Computed values

Crystal; Space group; System; Method; Result
rhombohedral molybdenum disulfide; -; interstitial Au atom; r2SCAN+rVV10; "Bader charge on Au for defect charge state q = +1 0.25 e; Bader charge on Au for defect charge state q = 0 0.31 e"
cubic perovskite strontium titanate; -; Au incorporated on the Ti sublattice; r2SCAN; "Bader charge on Au for defect charge state q = +1 1.76 e; Bader charge on Au for defect charge state q = 0 1.52 e; Bader charge on Au for defect charge state q = -3 0.42 e"
wurtzite CdS; P63mc; Au on Cd's site; r2SCAN+rVV10; Bader charge on Au for defect charge state q = -1 0.11 e
alpha-calcium fluoride; -; Au incorporated on the Ca sublattice; r2SCAN; "Bader charge on Au for defect charge state q = +3 2.17 e; Bader charge on Au for defect charge state q = 0 1.23 e; Bader charge on Au for defect charge state q = -1 0.69 e; Bader charge on Au for defect charge state q = -3 -0.68 e"